With optB88-vdW, we obtain for ZnCdMg₄S₆ (P2/m) (at 8 GPa) a directionally averaged hole effective mass (harmonic mean) of 0.755 m_0. With PET-OMat-S (machine-learned potential), we obtain for V₂Hf₂CN₃ (Cmmm) a bulk modulus K of 243 GPa. Calculations on In₂NbZr₃C₂ (P3m1) with PBEsol+DMFT yield a largest paramagnetic-state d-shell local moment at long times of 0.098 μ_B, a largest instantaneous d-shell magnetic moment of 1.707 μ_B and a mass enhancement m*/m of 1.045. With rev-vdW-DF2, we obtain for Br₃F (Cmc2₁) an average electron effective mass of 0.57 m_0. Calculations on MnCs₂F₅ (P4/mmm) ((001) plane strained biaxially by +1.5%) with PBEsol+DMFT (remark: not the ground state) yield a largest paramagnetic-state d-shell local moment at long times of 3.919 μ_B and a largest instantaneous d-shell magnetic moment of 3.969 μ_B. With DFT-PBEsol, we obtain for KGeO (I4/mmm) a calculated E_gap of 0.00 eV. Calculations on CoTa₁₅ (Cmmm) with DFT-PBEsol yield a density of states N(E) averaged over approximately E_F ± 0.4 eV of 1.145 states/eV per atom, a Voigt–Reuss–Hill shear modulus of 61.76 GPa, an isotropic Young's modulus in the Voigt–Reuss–Hill (VRH) scheme of 168.6 GPa, a Poisson's ratio (Voigt–Reuss–Hill average) of 0.365, a polycrystalline longitudinal sound velocity of 4.166 km/s and an isotropic aggregate V_S of 1.920 km/s. Calculations on SrTlB2O6 (R-3) with MACE-MPA-0 (machine-learned potential) yield a formation energy of -2.15 eV atom⁻¹.